With HSE06, we obtain for Mg2Cd2Te3S [Pm, No. 6] an electron band mass of 0.16 m_0.

Calculations on BeCuAgSiS4 [I-4, No. 82] with r²SCAN+D3(BJ) yield a one-third of the trace of the high-frequency dielectric tensor of 6.277 and a n∞ (orientational average) of 2.506.

With PET-OMat-S (machine-learned potential), we obtain for D03 triiron silicide (-2.4% axial strain along [001] at fixed cross-section) (remark: without LO-TO splitting) a highest phonon wavenumber at q = 0 (without LO–TO splitting) of 355 1/cm.

Calculations on ThCr2Si2-type SrCo2Si2 [I4/mmm] (-1% biaxial strain in the (001) plane) with HSE06 yield a calculated energy band gap of 0.00 eV.